Calculated properties

formula, space group, functional, modulus of elasticity in shear [GPa], Young's modulus [GPa]
Ag2Sn2Te3, P21/c, r²SCAN+rVV10, 10, 29
TeS2, "P2/c, #13", r²SCAN+D4, 9, 22
MgSO3·5H2O, P1, r²SCAN+rVV10, 20, 50
AgSbTe, "P-3m1, #164", r²SCAN+rVV10, 18, 48
Sb2Se2S, "P-3m1, #164", r²SCAN+rVV10, 18, 47
CoF3, "I4_1/a, #88", r²SCAN+U, 34, 83
MgHfSe3, "R-3, #148", r²SCAN+rVV10, 32, 83
Li3Nb2O6, "R32, #155", r²SCAN, 98, 244
Sc6O5, "C2/m, #12", r²SCAN, 84, 216
ScGeSeF5, "Imma, #74", r²SCAN+rVV10, 34, 83
Na6WO6, R-3, r²SCAN, 37, 90
TiNi9Si2, "P4/mmm, #123", r²SCAN, 108, 280
LiMnF4, I41md, r²SCAN+U, 27, 70
YMnFeO4, "P2/m, #10", r²SCAN, 55, 147
MnB4, "Pnnm, #58", r²SCAN, 263.3, 601
Be2VO4, Cmce, r²SCAN+U, 150, 371